Compound	Symmetry	Case	Functional	Remark	Result
initially adsorbate-free monoclinic ZrO2(-111) after uptake of 6.8 HF per nm²	-	periodic surface cell, 1.33 nm² in area	r2SCAN+rVV10	a rebuilt layer, which a real surface needn't reach; from a provisional projection	mean ICOHP per F–Zr bond, added F with 1 Zr neighbours -5.65 eV; mean BO(F–Zr) by ICOBI, added F bonded to 1 Zr 0.69
intermetallic CaPdIn	Pnma, No. 62	after r2SCAN structural relaxation, unit cell with b < a < c	DFT-PBEsol	-	G/A (ballistic) across (111) 0.521 ×10¹⁵ S/m²